Simulation summary

Al on Zr's site next to La on Hf's site in HfZrO4 in Pc (polar orthorhombic phase, Hf and Zr in alternate (001) planes, charge -2) was studied in DFT-r2SCAN (remark: such values missed their lab check), where its initial-state O 1s binding-energy shift from the perfect crystal (one atom 3.1 Å from the defect's centre, the 2nd highest in value of 3 sorts there) equals -0.43 eV, its initial-state O 1s binding-energy shift from the perfect crystal (one atom 3.1 Å from the defect's centre, the highest in value of 3 sorts there) equals -0.35 eV, its initial-state O 1s binding-energy shift from the perfect crystal (one atom 3.2 Å from the defect's centre) equals -0.51 eV, its initial-state O 1s binding-energy shift from the perfect crystal (one atom 3.4 Å from the defect's centre) equals -0.38 eV, its initial-state O 1s binding-energy shift from the perfect crystal (one atom 3.6 Å from the defect's centre) equals -0.24 eV and its initial-state O 1s binding-energy shift from the perfect crystal (one atom 4.0 Å from the defect's centre) equals -0.36 eV.